Computed values

* Ta5NbN6 (P-6): LAK volume per atom 11.8 Å³ per atom
* monoclinic Hg₄Zn₂Se₃Te₃ (No. 6), under biaxial strain of +1% in the (100) plane: Stillinger-Weber (force field) volume per atom 29.1 Å³ per atom
* InGa3N4 (P3m1), -1% uniaxial strain along [0001]: GFN1-xTB (tight binding) volume per atom 13.9 Å³ per atom
* Ge6SeTe5 (Cm), +1% biaxial strain in the (001) plane: PET-OMat-S (machine-learned potential) volume per atom 27.9 Å³ per atom